First-principles data

Within r2SCAN+rVV10, the (001) surface of Ba3In2O5I2 [I4/mmm] is found to have a semilocal ionisation energy of 6.70 eV and a semilocal electron affinity of 4.75 eV. Within r2SCAN+rVV10, the (0001) surface of BiHgO2Cl [#166] is found to have a semilocal ionisation energy of 7.91 eV and a semilocal electron affinity of 5.63 eV. The (001) surface of TaS2I2 [P-1] was studied in r2SCAN+rVV10, where its semilocal ionisation energy equals 5.39 eV and its semilocal electron affinity equals 3.82 eV. Within r2SCAN+rVV10, the (111) surface of NaTl2CoCl6 [Fm-3m] is found to have a semilocal ionisation energy of 5.87 eV and a semilocal electron affinity of 4.33 eV. The (010) surface of UO2Br2 [#53] was studied in r2SCAN+rVV10, where its semilocal ionisation energy equals 7.81 eV and its semilocal electron affinity equals 5.86 eV. The (010) surface of TlBiO2(NO3)2 [P2/c] was studied in r2SCAN+rVV10, where its semilocal ionisation energy equals 8.55 eV and its semilocal electron affinity equals 6.60 eV. The (001) surface of LaOI [#129] was studied in r2SCAN+rVV10, where its semilocal ionisation energy equals 6.58 eV and its semilocal electron affinity equals 2.97 eV. The (110) surface of MgInIO6 [#102] was studied in r2SCAN+rVV10, where its semilocal ionisation energy equals 8.38 eV and its semilocal electron affinity equals 6.59 eV.